Relaxed structures from a DFT study of one N2 molecule in amorphous MgSiO3

They can include metastable forms, forms that only their symmetry keeps from distorting, and reference structures, such as a clean host or a free molecule. Many lattices were held, and may come from another functional. Learned potentials proposed many of the starting structures, and made any amorphous part.

A cell of the film with one added N2 (22 Mg, 2 N, 66 O and 22 Si atoms), relaxed in r2SCAN+rVV10:
112
Lattice="11.0697 0.0498 -0.2402 0.0498 10.888 -0.0206 -0.242 -0.0206 10.9613" pbc="T T T"
Mg 6.006 3.385 -0.128
O 9.826 8.655 -0.149
O 7.458 9.963 -0.067
O 6.884 1.66 0.131
O 4.446 4.703 0.054
O 4.879 10.747 0.165
Si 3.219 3.763 0.414
O 9.745 0.384 0.601
Si 8.939 9.909 0.564
O 1.84 0.017 0.725
Mg 8.649 2.16 0.79
Si 7.297 5.539 0.89
O 3.965 2.553 1.202
Mg 9.978 4.952 1.213
O 2.058 4.405 1.349
O 8.592 6.419 1.343
Mg 2.383 8.714 1.293
O 7.411 4.018 1.449
O 6.073 6.462 1.471
Mg 3.64 0.647 1.57
O 0.264 6.284 1.697
Mg 0.275 0.075 1.877
Mg 10.069 7.758 1.912
O 8.78 9.281 2.029
O 2.857 6.834 2.119
Mg 7.222 8.051 2.204
Si 1.673 5.721 2.256
O 0.614 8.981 2.386
O 3.409 9.851 2.505
O 8.209 1.491 2.577
O 5.718 0.093 2.748
O 10.139 3.808 2.788
Mg 4.707 6.609 2.938
O 5.494 8.408 2.939
Mg 4.406 2.964 3.235
Si 4.778 9.762 3.347
Si 6.871 1.074 3.355
Mg 8.067 3.4 3.382
O 3.042 1.59 3.555
O 1.311 5.107 3.746
O 0.806 0.129 3.812
O 6.185 2.461 3.755
O 4.612 4.78 3.851
O 8.248 7.797 3.889
Si 0.849 9.322 3.977
Si 0.123 4.036 4.228
O 8.112 5.102 4.256
Si 1.797 1.311 4.509
O 10.671 8.838 4.641
O 7.453 0.253 4.725
O 0.893 2.647 4.681
O 6.064 6.624 4.746
Si 7.696 6.552 4.695
O 2.08 8.668 4.763
Mg 8.797 9.456 4.905
O 4.618 10.017 4.924
O 8.636 2.634 5.3
Si 5.211 5.298 5.278
O 10.592 4.636 5.396
Si 8.324 1.195 5.86
O 3.925 6.075 5.938
O 2.037 0.678 6.006
Mg 8.657 4.417 6.067
Mg 0.895 7.703 6.087
Mg 3.078 9.718 6.105
O 9.587 0.225 6.159
O 6.095 4.489 6.33
O 8.293 6.66 6.269
Mg 5.9 10.43 6.272
O 7.361 9.106 6.391
O 4.646 1.205 7.021
O 7.166 1.228 7.034
Mg 0.79 4.249 7.024
O 1.523 6.152 7.038
Mg 0.341 0.331 7.178
O 2.82 3.978 7.236
Si 3.029 5.577 7.184
Si 7.565 7.776 7.235
O 1.437 9.175 7.36
Mg 2.913 1.953 7.489
O 4.301 9.015 7.529
O 6.193 7.032 7.733
O 0.892 2.265 7.85
Si 5.866 1.592 7.996
O 8.473 4.448 8.077
Mg 6.506 4.753 8.241
Si 4.787 7.68 8.298
O 3.847 6.308 8.445
O 8.438 8.053 8.55
N 9.172 1.531 8.771
O 5.828 2.969 8.814
Si 1.093 8.914 8.929
O 5.863 0.26 8.999
N 8.862 0.494 9.022
O -0.073 4.224 9.027
O -0.037 7.761 8.979
O 2.605 0.611 9.196
Si 0.86 2.922 9.344
Si 9.446 4.561 9.341
O 0.337 10.372 9.263
Si 9.634 7.641 9.521
Mg 3.922 9.905 9.493
O 4.96 8.131 9.831
O 2.286 3.395 9.929
O 9.548 6.088 9.923
O 2.229 8.746 10.059
Si 1.313 0.449 10.162
O 6.63 5.345 10.257
O 0.39 1.799 10.393
Si 6.054 0.225 10.644
O 9.27 3.676 10.683
Mg 4.851 6.411 10.679

A cell of the film with one added N2 (22 Mg, 2 N, 66 O and 22 Si atoms), relaxed in r2SCAN+rVV10:
112
Lattice="11.0697 0.0498 -0.2402 0.0498 10.888 -0.0206 -0.242 -0.0206 10.9613" pbc="T T T"
Mg 6.008 3.379 -0.11
O 9.722 8.645 -0.108
O 4.424 4.688 0.006
O 7.399 9.929 0.063
O 6.865 1.65 0.208
O 4.831 10.786 0.211
Si 3.182 3.785 0.406
O 9.697 0.361 0.563
Si 8.909 9.876 0.641
O 1.85 0.135 0.666
Mg 8.655 2.131 0.806
Si 7.3 5.509 0.941
O 3.915 2.601 1.244
Mg 9.998 5.01 1.169
Mg 2.474 8.729 1.209
O 1.993 4.483 1.274
O 8.563 6.419 1.426
O 7.425 3.983 1.477
O 6.052 6.4 1.516
Mg 3.582 0.695 1.583
Mg 0.27 0.099 1.787
O 0.225 6.353 1.847
O 2.865 6.85 2.12
O 8.787 9.291 2.133
Mg 7.243 8.01 2.227
O 0.748 9.049 2.214
Si 1.665 5.756 2.266
Mg 10.071 7.78 2.36
O 3.435 9.877 2.492
O 8.267 1.456 2.644
O 10.176 3.808 2.743
O 5.793 0.074 2.786
O 5.498 8.399 2.904
Mg 4.693 6.597 2.951
Mg 4.446 2.94 3.238
Si 4.81 9.763 3.332
Si 6.919 1.06 3.423
Mg 8.119 3.369 3.385
O 3.099 1.564 3.571
O 0.843 0.147 3.757
O 6.227 2.457 3.779
O 1.366 5.089 3.753
Si 0.982 9.345 3.801
O 4.49 4.74 3.875
O 8.255 7.722 3.978
Si 0.157 4.018 4.185
O 10.742 8.694 4.242
O 8.095 5.042 4.286
Si 1.834 1.298 4.495
O 0.936 2.637 4.663
Si 7.6 6.47 4.715
O 5.979 6.553 4.653
O 2.175 8.754 4.695
O 7.445 0.256 4.845
O 4.667 9.982 4.92
Mg 8.909 9.39 4.959
Si 5.121 5.262 5.28
O 8.685 2.585 5.373
O 10.607 4.594 5.35
Mg 1.192 7.615 5.913
O 2.082 0.663 5.996
Si 8.401 1.149 5.959
O 3.902 6.124 5.968
O 9.666 0.141 6.143
Mg 8.7 4.381 6.086
Mg 3.136 9.75 6.115
Mg 5.981 10.414 6.228
O 7.975 6.484 6.331
O 5.964 4.457 6.359
N 10.135 7.869 6.503
O 7.381 9.039 6.459
N 10.275 6.802 6.8
Mg 0.848 4.18 6.938
O 4.807 1.162 7.019
O 1.554 6.073 7.003
Mg 0.391 0.326 7.199
O 2.903 3.942 7.247
Si 3.06 5.543 7.223
O 7.39 1.183 7.263
Si 7.476 7.703 7.316
O 1.454 9.042 7.347
Mg 3.019 1.931 7.478
O 4.268 9.023 7.585
O 0.927 2.286 7.777
O 6.099 7.026 7.849
Si 5.981 1.53 8.071
O 8.466 4.411 8.102
Mg 6.495 4.716 8.246
Si 4.703 7.693 8.386
O 3.771 6.318 8.505
O 8.452 7.873 8.584
O 5.866 2.925 8.854
Si 1.11 8.88 8.938
O -0.087 4.216 8.986
O 5.865 0.218 9.087
O 2.597 0.627 9.117
O 0.343 10.356 9.181
Si 0.842 2.913 9.284
O 0.032 7.728 9.253
Si 9.448 4.517 9.361
Mg 3.943 9.969 9.499
Si 9.629 7.586 9.643
O 2.249 3.344 9.941
O 4.894 8.136 9.916
O 9.571 6.016 10.033
Si 1.297 0.461 10.085
O 2.273 8.832 10.054
O 0.286 1.759 10.243
O 6.641 5.325 10.3
Si 6.033 0.213 10.739
O 9.282 3.618 10.688
Mg 4.876 6.391 10.723

A cell of the film with one added N2 (22 Mg, 2 N, 66 O and 22 Si atoms), relaxed in r2SCAN+rVV10:
112
Lattice="11.0697 0.0498 -0.2402 0.0498 10.888 -0.0206 -0.242 -0.0206 10.9613" pbc="T T T"
Mg 5.928 3.347 -0.075
O 9.84 8.632 -0.145
O 4.367 4.751 0.098
O 6.859 1.636 0.153
O 4.922 10.692 0.247
Si 3.168 3.791 0.481
Si 8.917 9.867 0.489
O 9.7 0.361 0.576
O 1.91 0.111 0.731
Mg 8.616 2.099 0.823
Si 7.294 5.481 0.942
O 3.985 2.584 1.211
Mg 9.992 5.005 1.199
Mg 2.446 8.777 1.236
O 8.564 6.38 1.412
O 7.377 3.963 1.507
O 2.026 4.412 1.483
O 6.059 6.406 1.504
Mg 3.671 0.662 1.61
Mg 0.278 0.113 1.788
O 0.224 6.348 1.846
O 8.596 9.257 1.928
O 2.852 6.864 2.189
Mg 10.021 7.887 2.217
Mg 7.188 7.983 2.212
O 0.725 9.049 2.203
Si 1.654 5.784 2.299
O 3.415 9.865 2.534
O 8.214 1.456 2.676
O 10.212 3.865 2.809
O 5.732 0.085 2.903
Mg 4.712 6.588 2.911
O 5.468 8.386 2.926
Mg 4.463 2.963 3.233
Mg 8.087 3.375 3.427
Si 4.767 9.733 3.389
Si 6.881 1.078 3.497
O 3.149 1.588 3.569
O 0.909 0.184 3.728
O 6.213 2.496 3.821
Si 0.817 9.379 3.813
O 4.486 4.78 3.857
O 1.331 5.267 3.891
O 8.163 7.769 3.948
O 10.396 9.098 4.004
Si 0.161 4.036 4.27
O 8.067 5.066 4.308
Si 1.884 1.31 4.489
O 1.034 2.703 4.655
Si 7.6 6.509 4.73
O 1.906 8.581 4.706
O 5.96 6.583 4.751
O 7.398 0.311 4.93
Mg 8.744 9.501 4.947
O 4.535 9.86 4.974
Si 5.082 5.284 5.283
Mg 1.805 6.691 5.301
O 8.662 2.63 5.389
O 10.64 4.577 5.452
N 10.892 7.318 5.752
O 3.73 6.063 5.915
O 2.08 0.66 5.984
Si 8.371 1.213 6.038
Mg 8.725 4.427 6.116
Mg 2.944 9.594 6.114
O 9.625 0.21 6.242
O 8.142 6.544 6.308
O 5.849 4.502 6.419
N 10.263 7.954 6.407
Mg 5.78 10.284 6.361
O 7.349 9.064 6.476
O 4.814 1.203 6.933
Mg 0.846 4.105 7.061
O 1.592 5.956 7.149
Mg 0.389 0.241 7.237
O 2.963 3.837 7.31
Si 3.1 5.429 7.331
Si 7.581 7.725 7.303
O 7.409 1.341 7.363
O 1.498 9.277 7.444
Mg 3.006 1.834 7.484
O 4.312 8.968 7.532
O 6.205 7.015 7.827
O 0.944 2.223 7.867
Si 5.929 1.599 8.036
O 8.427 4.435 8.125
Mg 6.456 4.73 8.287
Si 4.805 7.672 8.355
O 3.946 6.233 8.491
O 8.528 7.905 8.572
O 5.748 2.961 8.87
O 5.72 0.263 9.015
O -0.139 4.138 8.998
Si 1.132 8.899 8.964
O 0.088 7.678 9.131
O 2.615 0.625 9.202
Si 0.824 2.875 9.362
Si 9.416 4.51 9.383
O 0.319 10.324 9.35
Mg 3.933 9.927 9.528
Si 9.717 7.572 9.589
O 4.946 8.128 9.881
O 2.182 3.427 10.032
O 9.609 6.014 10.02
O 2.29 8.781 10.093
Si 1.315 0.438 10.163
O 6.615 5.296 10.31
O 0.313 1.743 10.364
Si 6.058 0.201 10.636
O 9.248 3.627 10.725
Mg 4.888 6.395 10.701
O 7.278 9.959 10.658
